DFT results

- Hf3TaN3 (R3m), on the lattice of Hf3ZrN3: HSEsol electronic DOS in a window of about ±0.2 eV centered on the Fermi energy 0.256 states/eV per atom
- ordered In0.5Al1.5Ru (P4/mmm, tetragonal): WC electronic DOS in a window of about ±0.2 eV centered on the Fermi energy 0.290 states/eV per atom
- Pb2CdSnS4 (R3m, rhombohedral): DFT-PBEsol volumetric mass density 6.800 g/cm3, mean NN distance 2.842 Å, unit cell dimension a 4.065 Å, lattice parameter c 39.62 Å, mean bond length between the S site and its 6 nearest neighbours 2.871 Å
- Li2MgIr3Ni3Ga3 (Imm2): DFT-PBEsol compression modulus 171 GPa